Calculated properties

HSE06 run on Sn on Ga's site near the interface of amorphous HfO2 on amorphous InGa3Zn2O8, 0.4 Å into the amorphous InGa3Zn2O8 from interface 2, at a site bonded to 4 O (remark: one site in one model; one charge is only metastable; the glass itself may hold the carrier; not converged with the cell's size; this method missed its lab check) finished: (0/-1) charge transition level above the a-HfO2 VBM = 2.82 eV, separation between the amorphous HfO2 conduction-band edge and the 0/-1 trap level, EC − Et = 2.73 eV
TASK run on an O vacancy near the interface of amorphous HfO2 on amorphous SiO2, 0.8 Å into the amorphous SiO2 from interface 1 (remark: one site in one model; a metastable level in HSE06; a nearby site is lower; a lower state of another sort isn't counted; includes a wider rearrangement of the stack; an unsure charge correction; the same calculation in HSE06 missed its lab check) finished: (-1/-2) charge transition level above the a-HfO2 VBM = 4.11 eV
HISS run on hydrogen interstitial near the heterointerface of an amorphous HfO2 film on amorphous Al2O3, within amorphous Al2O3, 1.1 Å off interface 1, attached to 1 O in charge state q = +1, to 1 Al and 1 Hf in charge state q = -1 (remark: one site in one model; its depth differs with its charge; the same calculation in HSE06 missed its lab check) finished: (+1/-1) charge transition level above the a-HfO2 VBM = 4.29 eV